Computed values

Within r²SCAN, a complex of substitutional P on the Si site and substitutional vanadium on the Si site in 4H-SiC (P63mc, #186) (4H polytype, charge 0, C1 symmetry, atom: the defect's P, with 4 C as neighbours) is found to have a single-atom spring constant k_max along the stiffest direction with all other atoms clamped of 33.0 eV/Å², an on-site IFC (intermediate axis, other atoms fixed) of 29.2 eV/Å² and an on-site IFC (softest axis, other atoms fixed) of 28.6 eV/Å². An O self-interstitial (O_i) in bixbyite Y2O3 (charge +2, C1 symmetry, atom: the defect's O, with 2 O and 3 Y as neighbours) was studied in r²SCAN, where its single-atom spring constant k_max along the stiffest direction with all other atoms clamped equals 27.1 eV/Å², its on-site IFC (intermediate axis, other atoms fixed) equals 14.2 eV/Å² and its on-site IFC (softest axis, other atoms fixed) equals 3.37 eV/Å². The Al–Li complex (Al_Si–Li_i) in Si-I (charge 0, C3v symmetry, atom: the defect's Li, with 1 Al and 9 Si as neighbours) was studied in r²SCAN, where its single-atom spring constant k_max along the stiffest direction with all other atoms clamped equals 4.34 eV/Å², its on-site IFC (intermediate axis, other atoms fixed) equals 3.73 eV/Å² and its on-site IFC (softest axis, other atoms fixed) equals 3.67 eV/Å². Within r²SCAN, Zr on Al's site next to interstitial N in wurtzite AlN (P63mc) (charge 0, Cs symmetry, atom: the defect's N, with 1 N, 2 Al and 1 Zr as neighbours) is found to have a single-atom spring constant k_max along the stiffest direction with all other atoms clamped of 43.0 eV/Å², an on-site IFC (intermediate axis, other atoms fixed) of 16.0 eV/Å² and an on-site IFC (softest axis, other atoms fixed) of 14.2 eV/Å². The C–Si complex (CO–SiAl) in α-Al2O3 (charge +1, C1 symmetry, atom: the defect's Si, with 5 O and 1 C as neighbours) was studied in r²SCAN, where its single-atom spring constant k_max along the stiffest direction with all other atoms clamped equals 41.1 eV/Å², its on-site IFC (intermediate axis, other atoms fixed) equals 22.9 eV/Å² and its on-site IFC (softest axis, other atoms fixed) equals 20.0 eV/Å². Within r²SCAN, the P–H complex (P_Si–H_i) in zircon-type ZrSiO4 (charge -2, C1 symmetry, atom: the defect's H, with 1 P as neighbours) (remark: the structure may be metastable in r2SCAN) is found to have a single-atom spring constant k_max along the stiffest direction with all other atoms clamped of 23.5 eV/Å², an on-site IFC (intermediate axis, other atoms fixed) of 8.19 eV/Å², an on-site IFC (softest axis, other atoms fixed) of 1.63 eV/Å² and a H − D isotopic difference in harmonic zero-point vibrational energy (ZPVE) of 83 meV. Within r²SCAN, the C–Mg complex (CO–MgHf) in o-HfO2 (Pca21, #29) (charge +2, at a 3-fold site of O, C1 symmetry, atom: the defect's C, with 2 O, 2 Hf and 1 Mg as neighbours) is found to have a single-atom spring constant k_max along the stiffest direction with all other atoms clamped of 51.7 eV/Å², an on-site IFC (intermediate axis, other atoms fixed) of 42.5 eV/Å² and an on-site IFC (softest axis, other atoms fixed) of 12.1 eV/Å². Within r²SCAN, Be on Ga's site next to S on O's site in beta-Ga2O3 (C2/m) (charge -1, at a 4-fold site of Ga and a 3-fold site of O, Cs symmetry, atom: the defect's Be, with 3 O and 1 S as neighbours) is found to have a single-atom spring constant k_max along the stiffest direction with all other atoms clamped of 16.6 eV/Å², an on-site IFC (intermediate axis, other atoms fixed) of 12.8 eV/Å² and an on-site IFC (softest axis, other atoms fixed) of 9.35 eV/Å². The C–F complex (CO–FO) in cubic In2O3 (charge -1, C1 symmetry, atom: the defect's C, with 4 In as neighbours) was studied in r²SCAN, where its single-atom spring constant k_max along the stiffest direction with all other atoms clamped equals 23.2 eV/Å², its on-site IFC (intermediate axis, other atoms fixed) equals 16.8 eV/Å² and its on-site IFC (softest axis, other atoms fixed) equals 13.7 eV/Å². N on O's site next to N on O's site in rutile SnO2 (P42/mnm) (charge +2, C1 symmetry, atom: the other of the defect's two N, with 1 N and 2 Sn as neighbours) was studied in r²SCAN, where its single-atom spring constant k_max along the stiffest direction with all other atoms clamped equals 45.8 eV/Å², its on-site IFC (intermediate axis, other atoms fixed) equals 14.3 eV/Å² and its on-site IFC (softest axis, other atoms fixed) equals 7.31 eV/Å². Ga on As's site next to N on As's site in zinc-blende GaAs (F-43m) (charge -1, Cs symmetry, atom: the defect's N, with 4 Ga as neighbours) was studied in r²SCAN (remark: a nearby empty level may soften the modes too much; the cell may be too small), where its single-atom spring constant k_max along the stiffest direction with all other atoms clamped equals 11.2 eV/Å², its on-site IFC (intermediate axis, other atoms fixed) equals 9.82 eV/Å² and its on-site IFC (softest axis, other atoms fixed) equals 9.43 eV/Å². The Ge–N complex (GeZr–NO) in monoclinic ZrO2 (charge +4, at a 3-fold site of O, C1 symmetry, atom: the defect's N, with 2 O, 1 Ge and 1 Zr as neighbours) was studied in r²SCAN, where its single-atom spring constant k_max along the stiffest direction with all other atoms clamped equals 53.0 eV/Å², its on-site IFC (intermediate axis, other atoms fixed) equals 37.6 eV/Å² and its on-site IFC (softest axis, other atoms fixed) equals 10.9 eV/Å². The Ag–P complex (AgCd–PTe) in zinc-blende CdTe (F-43m, #216) (charge +2, Cs symmetry, atom: the defect's P, with 1 Ag and 2 Te as neighbours) was studied in r²SCAN (remark: the structure may be metastable in r2SCAN), where its single-atom spring constant k_max along the stiffest direction with all other atoms clamped equals 9.46 eV/Å², its on-site IFC (intermediate axis, other atoms fixed) equals 6.93 eV/Å² and its on-site IFC (softest axis, other atoms fixed) equals 5.90 eV/Å². In on Ga's site next to Mg on Ga's site in wurtzite GaN (P63mc) (charge -1, Cs symmetry, atom: the defect's Mg, with 4 N as neighbours) was studied in r²SCAN, where its single-atom spring constant k_max along the stiffest direction with all other atoms clamped equals 14.9 eV/Å², its on-site IFC (intermediate axis, other atoms fixed) equals 14.1 eV/Å² and its on-site IFC (softest axis, other atoms fixed) equals 13.6 eV/Å². A N-on-O antisite defect (NO) in Si2N2O (Cmc21, #36) (charge 0, Cs symmetry, atom: the defect's N, with 2 Si as neighbours) was studied in r²SCAN, where its single-atom spring constant k_max along the stiffest direction with all other atoms clamped equals 52.6 eV/Å², its on-site IFC (intermediate axis, other atoms fixed) equals 8.82 eV/Å² and its on-site IFC (softest axis, other atoms fixed) equals 6.32 eV/Å². Within r²SCAN, the Si–H complex (Si_Ga–H_i) in zinc-blende GaP (charge 0, C3v symmetry, atom: the defect's Si, with 1 H and 4 P as neighbours) is found to have a single-atom spring constant k_max along the stiffest direction with all other atoms clamped of 16.0 eV/Å², an on-site IFC (intermediate axis, other atoms fixed) of 15.9 eV/Å² and an on-site IFC (softest axis, other atoms fixed) of 13.8 eV/Å². Within r²SCAN, the C–Si complex (CAs–SiAl) in cubic AlAs (charge 0, C3v symmetry, atom: the defect's C, with 1 Si and 3 Al as neighbours) (remark: further local modes may be missing) is found to have a single-atom spring constant k_max along the stiffest direction with all other atoms clamped of 15.6 eV/Å², an on-site IFC (intermediate axis, other atoms fixed) of 12.0 eV/Å² and an on-site IFC (softest axis, other atoms fixed) of 11.9 eV/Å². Within r²SCAN, the P–H complex (P_Te–H_i) in zinc-blende ZnTe (charge 0, C3v symmetry, atom: the defect's P, with 1 H and 3 Zn as neighbours) (remark: the defect has a further local mode, which wasn't calculated) is found to have a single-atom spring constant k_max along the stiffest direction with all other atoms clamped of 21.6 eV/Å², an on-site IFC (intermediate axis, other atoms fixed) of 11.2 eV/Å² and an on-site IFC (softest axis, other atoms fixed) of 11.2 eV/Å². The Al–N complex (AlHf–NO) in ordered Hf0.5Zr0.5O2 (Pc, #7) (polar orthorhombic phase, Hf and Zr in alternate (001) planes, charge +1, at a 3-fold site of O, C1 symmetry, atom: the defect's Al, with 4 O and 1 N as neighbours) was studied in r²SCAN, where its single-atom spring constant k_max along the stiffest direction with all other atoms clamped equals 27.9 eV/Å², its on-site IFC (intermediate axis, other atoms fixed) equals 17.6 eV/Å² and its on-site IFC (softest axis, other atoms fixed) equals 9.75 eV/Å². Within r²SCAN, the O–O complex (O_i–O_i) in hexagonal La2O3 (charge -2, at a 6-fold site of O, C1 symmetry, atom: the defect's O nearest to O, with 1 O and 4 La as neighbours) is found to have a single-atom spring constant k_max along the stiffest direction with all other atoms clamped of 26.7 eV/Å², an on-site IFC (intermediate axis, other atoms fixed) of 7.00 eV/Å² and an on-site IFC (softest axis, other atoms fixed) of 5.04 eV/Å².